formula  case  functional  remark  result
interstitial H near the orthorhombic Hf₀.₅Zr₀.₅O₂(100)/amorphous SiO₂ interface  1.8 Å into the amorphous SiO2 from interface 1, bonded to 1 O at charge +1, bonded to 1 Si at charge -1  TASK  one site in one model; its depth differs with its charge; the same calculation in HSE06 missed its lab check  E(+1/-1) − E_v, orthorhombic Hf₀.₅Zr₀.₅O₂ 3.44 eV
an O vacancy near the interface of orthorhombic Hf0.5Zr0.5O2(100) on amorphous Al2O3  1.9 Å into the amorphous Al2O3 from interface 2, at a site bonded to 3 Al  hybrid DFT (HSE06)  one site in one model; a metastable level; not converged with the cell's size; this method missed its lab check  E(+1/0) − E_v, orthorhombic Hf₀.₅Zr₀.₅O₂ 3.01 eV; ε(+1/0) below the CBM of orthorhombic Hf₀.₅Zr₀.₅O₂ 2.56 eV; E_t − E_v (+1/0), a-Al₂O₃ 2.60 eV; (+1/0) charge transition level below the CBM of amorphous Al₂O₃ 2.84 eV